First-principles data

According to LAK, VSiC2 [P63mc] has a density of states N(E) averaged over approximately E_F ± 0.2 eV of 0.439 states/eV per atom.
According to PET-OMAD-S (machine-learned potential), AsClCsLa [R3m, #160] has a mean atomic volume of 34.3 Å3/atom.